Computed values

[r2SCAN ΔSCF on r2SCAN+rVV10 geometries] amorphous SiO2 with 4.1 OH per nm², C atom (in C7H11HfN; bonded to H, 2 C and Hf; one of 5 alike) of the adsorbed product of the step O-H* + O-Hf(C5H5)(NMe2)2* → (O)2Hf(C5H5)(NMe2)* + HNMe2 (earlier: HfCp(NMe2)3 binds at O-H and loses NMe2 as HNMe2), coverage 0.69 per nm² (remark: not checked against measurements; one small patch, and a learned potential made the glass; the surface is metastable, as it has a lower form; the product may have lower forms): core-level C 1s binding-energy shift (relative to C bonded to H, 2 C and Hf in gaseous HfCp(NMe2)3) = 0.81 eV, initial-state part of the C 1s shift (relative to C bonded to H, 2 C and Hf in gaseous HfCp(NMe2)3) = 1.22 eV, final-state (screening) part of the C 1s shift (relative to C bonded to H, 2 C and Hf in gaseous HfCp(NMe2)3) = -0.41 eV